Mg$_{8}$B$_{5}$N$_{10}$I in Imma, orthorhombic by r2SCAN → rms displacement of N along the a axis at 298 K 0.082 angstrom, u$_{rms}$(N) along b at 298 K 0.100 angstrom, N c-axis RMS displacement at 298 K 0.096 angstrom, rms displacement of I along the a axis at 298 K 0.095 angstrom, u$_{rms}$(I) along b at 298 K 0.162 angstrom, I c-axis RMS displacement at 298 K 0.164 angstrom
BeCd$_{3}$Te$_{4}$ in I$\bar{4}$2m, tetragonal, electron transport by HSE06 with spin–orbit coupling → peak relaxation-time-normalized power factor at room temperature 1.4 ×10¹⁰ W/(m K² s), peak relaxation-time-normalized power factor at 600 K 5.2 ×10¹⁰ W/(m K² s), peak relaxation-time-normalized power factor at 900 K 16 ×10¹⁰ W/(m K² s)